| Formula | Symmetry | Theory | Remark | Result |
|---|---|---|---|---|
| Mn5Ni | P-62m | DFT-LDA | doubtful: it includes the strain energy of another functional's geometry | E_f -0.05 eV atom⁻¹ |
| HfTaPdSi₂ | Cm | HISS | - | calculated bandgap 0.00 eV |